With PBEsol on HSE06 geometries, we obtain for a nitrogen–aluminum divacancy in wurtzite AlN (charge -1, spin 1/2, about Cs symmetry, nucleus: Al with 3 N at 1.82 to 1.84 Å, 3.37 Å from the atom with the most spin) a quadrupole coupling eQVzz/h of ²⁷Al of 24.5 MHz and a net spin on the atom (in its Voronoi cell) of 0.172 electrons.
With HSE06, we obtain for an interstitial Cu atom in alpha-Al2O3 (R-3c, No. 167) (charge +3, spin 1, about S6 symmetry, nucleus: Al with 6 O at 1.81 to 2.12 Å, 3.73 Å from the atom with the most spin, mean of 6 alike) a quadrupole coupling eQVzz/h of ²⁷Al of 4.09 MHz, a field-gradient asymmetry η of 0.64, a net spin on the atom (in its Voronoi cell) of 0.002 electrons, a net p spin on the atom (in its PAW sphere) of 0.001 electrons and a net d spin on the atom (in its PAW sphere) of 0.001 electrons.
Calculations on a Zn-on-Ga antisite defect complexed with Al replacing Ga in InGaZnO4 (P2/m, No. 10) (Ga and Zn ordered in rows, charge 0, spin 1/2, about Cs symmetry, nucleus: Al with 5 O at 1.81 to 1.93 Å, part of the defect, 1.84 Å from the atom with the most spin) with HSE06 yield a quadrupole coupling eQVzz/h of ²⁷Al of 5.27 MHz, a field-gradient asymmetry η of 0.45, a net spin on the atom (in its Voronoi cell) of -0.011 electrons, a net s spin on the atom (in its PAW sphere) of -0.003 electrons, a net p spin on the atom (in its PAW sphere) of -0.006 electrons and a net d spin on the atom (in its PAW sphere) of -0.003 electrons.
Calculations on an interstitial O atom complexed with Al replacing Si in β-Si3N4 (charge 0, spin 1/2, about C1 symmetry, nucleus: Al with 4 N at 1.80 to 1.99 Å and 1 O at 1.99 Å, part of the defect, 1.99 Å from the atom with the most spin) with PBEsol on HSE06 geometries yield a quadrupole coupling eQVzz/h of ²⁷Al of 17.1 MHz and a net spin on the atom (in its Voronoi cell) of 0.000 electrons.
Calculations on Al replacing Si complexed with Al replacing Si in quartz (SiO2) (P3_221, No. 154) (charge -1, spin 1/2, about C1 symmetry, nucleus: Al with 4 O at 1.70 to 1.81 Å, part of the defect, 1.81 Å from the atom with the most spin) with DD-PBE0 on HSE06 geometries yield a quadrupole coupling eQVzz/h of ²⁷Al of 10.2 MHz and a net spin on the atom (in its Voronoi cell) of -0.004 electrons.
With PBEsol on HSE06 geometries, we obtain for Al on Si's site next to a vacancy of C in 4H-SiC (P63mc) (4H polytype, charge 0, spin 1/2, on the hexagonal site of C and the quasi-cubic site of Si, about Cs symmetry, nucleus: Al with 3 C at 1.96 to 1.97 Å, part of the defect, 3.11 Å from the atom with the most spin) a quadrupole coupling eQVzz/h of ²⁷Al of 21.0 MHz and a net spin on the atom (in its Voronoi cell) of 0.029 electrons.
Calculations on Al replacing Ti in tetragonal SrTiO3 (I4/mcm, No. 140) (charge +1, spin 1, about C1 symmetry, nucleus: Al with 6 O at 1.87 to 1.94 Å, part of the defect, 1.94 Å from the atom with the most spin) with r²SCAN on HSE06 geometries (remark: some of the distortion may be the host's own) yield a quadrupole coupling eQVzz/h of ²⁷Al of -1.98 MHz and a net spin on the atom (in its Voronoi cell) of -0.017 electrons.
Calculations on Al replacing Zr in baddeleyite (ZrO2) (charge 0, spin 1/2, about C1 symmetry, nucleus: Al with 6 O at 1.86 to 2.11 Å, part of the defect, 2.11 Å from the atom with the most spin) with r²SCAN on HSE06 geometries (remark: a lower, rearranged state exists) yield a quadrupole coupling eQVzz/h of ²⁷Al of 5.80 MHz and a net spin on the atom (in its Voronoi cell) of -0.008 electrons.